rev-vdW-DF2 run on Q³ α-cristobalite SiO2(101) surface (4.9 SiOH nm⁻²), band of the bend of OH bonded to Si (2 modes per cell) at the reacting site after the step O-MoCl4* + H2O → O-MoCl3(OH)* + HCl (earlier: MoCl5 binds at O-H and loses Cl as HCl), cell covering 1.6 square nanometres (remark: such values missed their lab check in r2SCAN+rVV10; the product may have lower forms) finished: intensity-weighted band center in the harmonic approximation = 982 1/cm